| Formula | Space group | Case | Theory | Average nearest-neighbor distance ⟨dNN⟩ [angstrom] | Distance between the top and bottom atomic planes of the slab [angstrom] | Shortest interatomic contact [angstrom] |
|---|---|---|---|---|---|---|
| RuCo2Ni | R3m, #160 | (11-20) surface, thickness t = 7.6 Å | PBEsol | 2.370 | 6.251 | 2.312 |